DFT results

PBEsol on HSE06 geometries gives Zn on Zr's site in monoclinic ZrO2 (P21/c) (charge -1, spin 1/2, about C1 symmetry, nucleus: Zr with 7 O at 2.08 to 2.20 Å, 2.08 Å from the atom with the most spin) (remark: this charge is never the stable one) a ⁹¹Zr quadrupole coupling constant C_Q of -35.1 MHz and an atomic spin population (Voronoi partitioning) of -0.015 electrons.